Compound	Symmetry	System	Theory	Remark	Result
amorphous InGaO_x (In/Ga = 1/2)	-	O atom (bonded to 3 Ga; 3.08 Å from the defect) at interstitial H (charge -1; as H on metal; nearest metals Ga at 1.5 Å, In at 2.7 Å, Ga at 2.8 Å, Ga at 3.5 Å and Ga at 3.6 Å)	r2SCAN meta-GGA	not checked against measurements; a learned potential made the glass; usually not the lowest form at this charge; includes a lasting rearrangement of the glass; without the cell's charged background, about 0.2 eV higher per unit of positive charge; with the core hole its sign may differ	initial-state O 1s binding energy relative to the average for oxygen in the defect-free film 0.02 eV; initial-state oxygen 1s core-electron binding energy minus that of the same atom without the defect -0.20 eV
amorphous In2O3	-	O atom (bonded to 4 In; 3.15 Å from the defect) at interstitial H (charge -1; as a hydroxyl; nearest metals In at 2.4 Å, In at 2.6 Å, In at 2.6 Å, In at 2.9 Å and In at 2.9 Å)	r2SCAN meta-GGA	such values missed their lab check; a learned potential made the glass; it may ionize in a larger cell; metals trap two of the electrons, and in HSE06 such forms are almost never as stable as charge +1; includes a lasting rearrangement of the glass	¹⁷O quadrupole coupling constant (C_Q) -2.43 MHz; quadrupolar asymmetry parameter ηQ 0.53
diamond cubic Si	-	nearest-neighbor B_Si–Niᵢ pair, charge 0, spin 1/2, about Cs symmetry, nucleus: Si with 4 Si at 2.36 to 2.40 Å and 1 Ni at 2.77 Å, 2.77 Å from the atom with the most spin	DD-PBE0 on HSE06 geometries	another electronic state than HSE06's	N↑ − N↓ in the atom's Voronoi cell 0.009 electrons
In-Ga-Zn oxide (amorphous, 1:2:1 metal atomic ratio)	-	Zn atom (neighbours O at 2.03, 2.10, 2.11 and 2.13 Å; H at 1.61 Å; nearest metal Zn at 3.09 Å; 1.61 Å from the defect) at an O vacancy holding one H (charge -1; as H on metal; the missing O was bonded to 2 Ga and 1 Zn; nearest metals Ga at 1.4 Å, Ga at 2.1 Å, Zn at 2.6 Å, Ga at 2.9 Å and Ga at 3.1 Å)	r²SCAN ΔSCF	not checked against measurements; a learned potential made the glass; it may ionize in a larger cell; metals trap two of the electrons, and in HSE06 such forms are almost never as stable as charge +1; without the cell's charged background, about 0.2 eV higher per unit of positive charge	EB(Zn 2p) − ⟨EB(Zn 2p, defect-free film)⟩ -0.44 eV
β-Si₃N₄(0001) with a NH₂ coverage of 6.0 nm⁻² and a NH coverage of 6.0 nm⁻²	-	etch step (*N)2(*NH)SiF + HF(g) → (*N)2SiF2···*NH2 (HF adding across the Si-N back bond (to *NH), with a neighbouring group of the surface as the proton's relay), lateral cell area of 1.50 nm²	r²SCAN+rVV10	-	zero-point energy contribution to the adsorption energy prior to reaction 0.05 eV
AlRh	Pm3̄m	Ti_Al defect	optB86b-vdW on r²SCAN geometries	not checked against measurements	solution energy of Ti relative to bulk Ti and bulk Al 0.43 eV
4H-SiC	-	nearest-neighbor B_Si–F_C pair, 4H polytype, charge +1, spin 1/2, on the hexagonal site of Si and the quasi-cubic site of C, about C1 symmetry, nucleus: C with 4 Si at 1.88 to 1.89 Å, 4.59 Å from the atom with the most spin	PBEsol on HSE06 geometries	this charge is never the stable one	isotropic ¹³C hyperfine coupling constant 17.6 MHz; dipolar ¹³C hyperfine coupling constant T (A∥ = a_iso + 2T) 1.29 MHz; N↑ − N↓ in the atom's Voronoi cell 0.015 electrons
Hf_Al in NiAl(100) (Al termination, depth 2.9 Å)	-	-	RPBE on rescaled rev-vdW-DF2 geometries	the same calculation in rev-vdW-DF2 missed its lab check on pure metals; the clean slab may be magnetic	E_f(Hf_Al) with respect to solid Hf and Al 0.62 eV
amorphous phase of Ta₂O₅	-	reaction Ta-O + HBr → Ta-Br + H-O of one molecule with one Ta-O bond, one typical bond, r = 1.81 Å, θ(Ta–O–Ta) = 141°, nearest neighbors of attacked Ta: 5 O, of leaving O: 2 Ta	rev-vdW-DF2 on r²SCAN+rVV10 geometries	the same calculation in r2SCAN+rVV10 missed its lab check on reaction energies; a learned potential made the glass; other bonds change too; the search is unsure in glasses with a metal; the molecule splits at another bond first; the attacked bond doesn't fully break; the search may have missed a lower form	ΔEr with respect to the isolated gas molecule and the empty glass host (exothermic if < 0) 1.33 eV
AlAu	P2₁/m	rearranged defect that replaces one Au with C, beta = 92°	LAK + defect scattering theory	not checked against measurements; less reliable, as a host atom has left its site; another form may be the real one	average residual resistivity per at.% over crystal directions, dilute limit 26.3 μΩ cm per at.%
the intermediate in the aqueous cleavage of the Si-C bond of Si(OH)3-CF3 (a cluster model of a low-k film, as made or after a plasma) by HF	-	3 further explicit waters, etchant at 1 mol/L, associative path; at this point: adduct	B3LYP-D4/C-PCM	-	Si–C_LG distance (LG: leaving group) 1.999 angstrom; new-bond length d(Si–F) 1.720 angstrom; new bond–leaving group bond angle 179 degrees
Cu	Fm3̄m	random substitution of copper by hafnium, mean over directions with stationary atoms, 12.0 defects for every 100 sites of the host lattice	LDA + Kubo-Greenwood on PBEsol geometries	-	ρ_res 106 micro-ohm cm; ratio of residual resistivity ρ0 to defect content 8.8 μΩ cm per % of sites
one O₂ molecule on H-terminated porous monolayer h-BN (free-standing, triangular pore missing six B and three N, 9 rim atoms with one H each)	-	-	RPBE-D3(0) on r²SCAN+rVV10 geometries	r2SCAN+rVV10 missed its lab check on the few such cases measured	adsorption energy E_ads in the physisorbed state (negative when bound) -0.135 eV
NH₂* on C₂H₅-precovered Ru(0001), 3.9 C₂H₅ nm⁻²	-	simulation cell of 1.02 nm² in the surface plane	rev-vdW-DF2	this method missed its lab check on clean surfaces	reaction energy of formation from gaseous NH₃ and gaseous H₂ -0.51 eV; shift in adsorption energy vs. the clean surface (positive if weaker) 0.23 eV
I-substituted InGaZnO₄ (R3m, 2.78% of the O sublattice, 1.4×10²¹ cm⁻³)	-	Ga and Zn in separate layers, periodic neutral dopants, site beside 1 Ga and 3 Zn, undoped r2SCAN lattice, no SOC	HSE06 on r²SCAN geometries	not checked against measurements	EF − EC (rigid-band approximation, undoped host at the same electron concentration) 1.329 eV; g(EF) of the undoped host in the rigid-band model at equal electron concentration 2e+21 per eV per cm³
cubic AlAs	-	nearest-neighbor Be_Al–Te_As pair, 0 charge state, C_3v configuration	HSE06 at r²SCAN's lattice	-	average distance between the defect Be and its 3 neighbouring As atoms in a supercell of 64 lattice sites sampled at a single k-point 2.269 angstrom
one Ca atom on free-standing monolayer 1H-MoSe2 with O in place of one Se of the upper face	-	where it lands from below	r²SCAN+rVV10	this method missed its lab check	height relative to the layer mid-plane (negative below) -3.69 angstrom
amorphous GaZnO_x (Ga/Zn = 1/2)	-	O atom (bonded to 1 Ga and 3 Zn at 1.88 to 2.10 Å), quenched structure 7, no defects	HSE06 on r²SCAN geometries	such values missed their lab check; a learned potential made the glass	¹⁷O quadrupole coupling constant (C_Q) -2.43 MHz
wurtzite AlN	P6₃mc	Ta_Al defect, charge +1, spin 1/2, about Cs symmetry, nucleus: Al with 4 N at 1.86 to 1.93 Å, 2.99 Å from the atom with the most spin, mean of 2 alike	HSE06 hybrid DFT	-	²⁷Al CQ 7.29 MHz; electric field gradient asymmetry parameter 0.69; N↑ − N↓ in the atom's Voronoi cell 0.009 electrons; site-projected net spin of s character (PAW sphere) 0.001 electrons; d contribution to the site's PAW-sphere spin magnetisation 0.002 electrons
interstitial hydrogen close to the interface of o-Hf₀.₅Zr₀.₅O₂(100) with amorphous Al₂O₃	-	3.5 Å inside a-Al₂O₃ from interface 1, coordinated by 1 O (q = +1) or 2 Al (q = -1)	r2SCAN meta-GGA	one site in one model; a metastable level in HSE06; the same calculation in HSE06 missed its lab check	trap energy above the o-Hf₀.₅Zr₀.₅O₂ valence band maximum, 0/-1 transition 1.83 eV
bixbyite Dy₂O₃	-	Pdᵢ defect	r²SCAN with HSE06 band edges	a lower state may be missing; less sure for a partly filled d or f shell; the host's gap may be too narrow	(+1/+2) level relative to the valence band maximum 2.15 eV; (+1/+2) level's depth below the conduction band minimum 3.30 eV; (0/+1) level relative to the valence band maximum 2.85 eV; donor ionization energy (0/+1) 2.60 eV; (−2/0) level relative to the valence band maximum 4.66 eV; (−2/0) level's depth below the conduction band minimum 0.79 eV
amorphous In-Ga-Zn oxide (In:Ga:Zn = 3:1:1)	-	Ga atom (bonded to 5 O; 3.67 Å from the defect) at interstitial H (charge -1; as H on metal; nearest metals In at 1.8 Å, In at 2.3 Å, In at 2.7 Å, In at 3.0 Å and Ga at 3.2 Å)	r2SCAN meta-GGA	such values missed their lab check; a learned potential made the glass; usually not the lowest form at this charge	⁷¹Ga C_Q 6.7 MHz; quadrupolar asymmetry parameter ηQ 0.49
V_O near the HfO₂/Ge(001) interface	-	4.4 Å inside the a-HfO₂ layer, measured from interface 2 at the lower Ge (001) face, site with 3 Hf neighbours	HSE06 hybrid DFT	one site in one model; shallow levels aren't counted; a lower structure may be missing	Fermi-level-independent charge state within the band gap of Ge 2 e
LaCl₃(101̄0) facet	-	reaction La(C2H5)2* + Cl* → La vacancy + LaCl(C2H5)2(g) at a top La atom (originally bonded to 8 Cl), lateral cell area of 1.96 nm²	rev-vdW-DF2//r²SCAN+rVV10	not checked against measurements	energy to desorb the etch product 4.07 eV
TiN(111), with a full layer of NH in the places of the next N	-	reaction N-H* + TiBr4 → N-TiBr3* + HBr (first ligand exchange), 0.93 nm² cell	transition-state theory on r²SCAN+rVV10	this method missed its lab check on barriers; a higher saddle may lie on the way; a lower path may exist; the products lie above the transition state	lg(r/s⁻¹) per free surface site, gas → TS, 1 Torr, 300 °C 3.6; lg(r/s⁻¹) per free surface site, gas → TS, 1 Torr, 400 °C 3.2; log10 k (s⁻¹) for barrier crossing from the adsorbed state, 100 °C 0.7; log10 k (s⁻¹) for barrier crossing from the adsorbed state, 200 °C 3.0; log10 k (s⁻¹) for barrier crossing from the adsorbed state, 300 °C 4.6; log10 k (s⁻¹) for barrier crossing from the adsorbed state, 400 °C 5.7
bare β-Ga2O3(010)	-	Ga atom (in C4H10Ga; bonded to 2 C, and to 2 O of the surface) of reacted GaEt3 (split into C4H10Ga (on O) and C2H5 (on Ga)), coverage 0.73 per nm²	HSE06 ΔSCF on r²SCAN+rVV10 geometries	not checked against measurements; the surface is metastable, as it has a lower form; other products may be lower	Ga 2p3/2 chemical shift relative to Ga bonded to 3 C in gaseous triethylgallium 0.14 eV
pristine Pt(111)	-	ordered monolayer of the carboxylic acid C7H5F9O2 (R-COOH → RCOO* + ½ H2, R = 1H,1H,2H,2H-perfluorohexyl), 3.75 × 10¹⁴ molecules/cm², 1 per cell	r²SCAN+rVV10 on rev-vdW-DF2 geometries	not checked against measurements	reaction energy per molecule relative to the uncoated surface and gas-phase molecules (negative = favorable) -0.92 eV; bare-substrate work function 5.82 eV
gold cluster (n = 2) on a bare RuO₂(110) substrate	-	no reaction with the surface	r²SCAN+rVV10	this method missed its lab check; the slab's magnetism may be an artefact	energy difference between heaped or upright and flat-lying structures (former minus latter) 1.32 eV
gaseous Y(OAc)3	-	name: tris(acetato)yttrium	B2GP-PLYP-D3(BJ)//ωB97X-D3(BJ)	not checked against measurements; an electronic state is unsure	vertical ionization potential 11.04 eV
parallel bilayer of H-WTe2 on SnS2 in AbC BcB stacking	-	stacking written from the bottom layer up, anion sites capitalized, lattice mismatch fully accommodated by strain	HSE06 on r²SCAN+rVV10 geometries	not checked against measurements	E_VBM(K) − E_vac (top side) -5.064 eV; projected weight of the highest-energy valence band state on layer 1 from the bottom 0.00 %; projected weight of the highest-energy valence band state on layer 2 from the bottom 100 %; CB edge position (M point) vs. top vacuum level -4.768 eV; layer-projected weight of the conduction band minimum (CBM) on layer 1 from the bottom 96 %; layer-projected weight of the conduction band minimum (CBM) on layer 2 from the bottom 4 %
amorphous GaZnO_x (Ga/Zn = 1/5)	-	Ga atom (bonded to 4 O; 3.72 Å from the defect) at an O vacancy holding one H (charge +1; as H on metal; the missing O was bonded to 4 Zn; nearest metals Zn at 1.6 Å, Zn at 2.0 Å, Zn at 2.1 Å, Zn at 2.9 Å and Zn at 3.5 Å)	LAK on r²SCAN geometries	such values missed their lab check; a learned potential made the glass	⁷¹Ga C_Q 7.8 MHz
oxidation of the Ge–Si bond in SiGe (modeled by the cluster Ge(SiH₃)₂(OH)-SiH₃) by H₂O₂ combined with HCl in aqueous solution	-	3 extra explicit H2O, preassociated etchant at 1 mol/L, multistep oxidation	ωB97M-V/C-PCM//B3LYP-D4	this method missed its lab check; ωB97M-V's barriers for Ge and SiGe are far above those from measured etch rates	Gibbs free energy barrier at 25 °C (largest rise from the reactants or any preceding minimum) 80.7 kJ/mol; log10(k_Eyring/s⁻¹) per bond at 25 °C with 1 mol/L pre-associated etchant -1.3